Computed values

1. YAuGa3 (I4mm): r²SCAN states at Fermi level with spin-orbit coupling 0.18 per eV per atom
2. monoclinic Y2PtGa3 (Cm): r²SCAN states at Fermi level with spin-orbit coupling 0.38 per eV per atom